DFT results

Mg2Tl (space group P-62m, no. 189), r²SCAN geometry by LAK -> (ρ₀λ)_a, constant mean free path 17.5 ×10⁻¹⁶ Ω m², product of bulk resistivity and electron mean free path for current along c, with constant mean free path 11.5 ×10⁻¹⁶ Ω m², ρλ product (constant mean free path, from the direction-averaged conductivity) 14.9 ×10⁻¹⁶ Ω m²
the gas-phase reaction GeMe3(nBu) → GeMe3 + nBu by r2SCAN-D4//PBE0-D3(BJ) -> DH_298 (bond dissociation enthalpy) 294.9 kJ mol⁻¹
Ti2InN (space group P63/mmc, no. 194), r²SCAN geometry by r2SCAN + spin-orbit coupling -> ballistic conductance per unit area across the (0001) plane 0.464 ×10¹⁵ S/m², ballistic conductance per unit area across the (10-10) plane 0.408 ×10¹⁵ S/m², ballistic conductance per unit area across the (11-20) plane 0.410 ×10¹⁵ S/m², ballistic conductance per unit area across the (10-11) plane 0.415 ×10¹⁵ S/m²
the gas-phase dissociation AsCl2(SMe) → AsCl(SMe) + Cl by PBE0-D3(BJ)//ωB97X-D3(BJ) (remark: not checked against measurements) -> bond dissociation energy at 0 K 3.19 eV
amorphous Ga-Zn oxide (Ga:Zn = 1:2), O atom (bonded to 1 Ga and 3 Zn; 3.25 Å from the defect) at interstitial H (charge +1; as a hydroxyl; nearest metals Ga at 2.4 Å, Zn at 2.5 Å, Zn at 2.6 Å, Ga at 2.8 Å and Zn at 3.1 Å) by LAK on r2SCAN geometries (remark: such values missed their lab check; a learned potential made the glass) -> nuclear quadrupole coupling constant C_Q of ¹⁷O 2.34 MHz
fluorine-covered α-cristobalite SiO2(101) at 4.9 F atoms/nm², etch step (*O)2SiF2 + ClF3(g) → (*O)SiF3 + *OClF2 (ClF3 breaking the Si-O back bond; once the site has reacted with 1 HF), periodic slab with a lateral area of 1.63 nm² by r2SCAN+rVV10 (remark: not checked against measurements) -> binding energy of the reactant to the surface (negative if bound) -0.35 eV
HF + GeH2(GeH3)2 reaction yielding GeH2F(GeH3) + GeH4 in water, purely implicit solvation in pure water, undissociated molecules at 1 M by PBE0-D3(BJ)/SMD//B3LYP-D4 (remark: checked against only a few measurements; the continuum hydrates HF too weakly) -> free energy of reaction ΔGr (T = 25 °C) -11.1 kJ mol⁻¹
PtAg3 (space group Pm-3m, no. 221), orientation-averaged, single crystal, diffuse surface scattering (p = 0) by PBEsol + a Boltzmann size-effect model (remark: not checked against measurements; its bulk resistivity comes from a calculation that missed its lab check) -> electrical resistivity at T = 295 K for a square cross-section interconnect line with 5 nm width 22.3 uOhm cm, electrical resistivity at T = 295 K for a square cross-section interconnect line with 10 nm width 12.6 uOhm cm, electrical resistivity at T = 295 K for a square cross-section interconnect line with 20 nm width 7.68 uOhm cm, electrical resistivity at T = 295 K for a square cross-section interconnect line with 50 nm width 4.64 uOhm cm